First-principles data

Calculations on the reaction [C4H9S]* + MoO2Cl2 → Cl* + [C4H9S]MoO2Cl at a full inhibitor layer of butanethiol (bound by BuSH + F* → C4H9S* + HF; 4.2 per nm²) on amorphous HfO2 with 6.7 F per nm² (1.19 nm² cell) with rev-vdW-DF2//r²SCAN+rVV10 (remark: not checked against measurements; an unconfirmed saddle; one patch of a glass that a learned potential made; the slab has a lower form) yield a TS energy relative to separated reactants of -0.52 eV and a surface reaction barrier starting from the adsorbed state of 0.33 eV.